crystal & symmetry & system & functional & remark & result \\
\hline
AuFe$_2$Hf$_5$ & I4/mcm & $\mathrm{Fe_{Au}}^{×}$ defect, 32-atom host supercell, chemical potentials taken from the elemental phases & PET-OMat-S (machine-learned potential) & - & formation energy 1.35 eV \\
MgO$_5$Sn$_2$ & Cmc2$_1$ & - & GGA-PBEsol & - & calculated widest gap near the Fermi level 1.995 eV; calculated gap between filled and empty levels 1.995 eV \\
BaMg$_2$O$_7$Ti$_2$ & Cmm2 & - & HSE06 hybrid DFT & - & calculated band gap 2.46 eV \\
(10-10)-oriented As$_2$SSc$_3$ surface & P-3m1 & film 16.3 angstroms in thickness & r2SCAN meta-GGA & - & density of states within about 0.2 eV of the Fermi level 0.529 states/eV per atom \\
HTaTe$_2$ & R3m & - & r²SCAN+D3(BJ) & - & lattice constant a 3.589 Å; lattice constant c 21.97 Å \\
CaCuF$_5$ & C2/c & $\mathrm{Na_{Ca}}$ defect, sublattice concentration 1/4 & HSE06 hybrid DFT & not the ground state & calculated widest gap near the Fermi level 1.615 eV; calculated gap between filled and empty levels 1.615 eV; net spin moment of the cell 5 μB; largest spin moment on one atom 1.324 μB \\
CoIrRu & I4mm & $\mathrm{In_{Ru}}$ defect, sublattice concentration 1/9 & r²SCAN+rVV10 & - & substitution energy 0.29 eV \\
Ti2TaRuAl4 & Pmm2 & V substituting for Ta, 1 in 4 & GGA-PBEsol & - & density of states within about 0.4 eV of the Fermi level 0.695 states/eV per atom \\
Ca$_2$HfSb$_4$Zr & P2/m & $\mathrm{Sb_{Hf}}^{×}$ defect, 32-atom supercell & HSE06 hybrid DFT & - & density of states within about 0.4 eV of the Fermi level 0.165 states/eV per atom \\
CuAl2O4 & Fd-3m & neutral Cu vacancy, 28-atom cell, from the pure elements & r2SCAN meta-GGA & doubtful: the run may have ended in a false, metastable or unconverged electronic or spin state & formation energy 3.60 eV \\
GaHf$_5$Sb$_3$ & P6$_3$/mcm & $\mathrm{Al_{Ga}}$ defect, sublattice concentration 1/4 & GGA-PBEsol & - & substitution energy 0.69 eV \\
CaGeTe$_2$ & R-3m & $\mathrm{Sb_{Te}}$ defect, sublattice concentration 1/14 & MACE-MPA-0 (machine-learned potential) & - & substitution energy 1.01 eV \\